Simulation summary

compound  symmetry  system  functional  ionization potential (IP) [eV]
Si₃H  -  two-dimensional crystal  PBE  4.8
monoclinic ordered Hf₀.₅Zr₀.₅S₂  C2/m, #12  two-dimensional crystal, 1-layer  r2SCAN+D3(BJ)  6.7
m-Li₂ZrO₃  -  (010) facet, 9.1 Å thick layer  PBE  5.5
monoclinic barium tin oxide (BaSnO₂)  P2₁/c, #14  (010) facet, 5.5 Å thick layer  PBE  3.2